Computed values

When Al on As's site in zinc-blende AlAs (F-43m) (charge +4, atom: As with 5 Al at 2.47 to 2.64 Å, 2.6 Å from the defect) is calculated with r2SCAN ΔSCF (remark: such values missed their lab check; one k-point can split like atoms by about 0.3 eV), the initial-state part of the As 3d shift (relative to the perfect crystal) is 1.82 eV.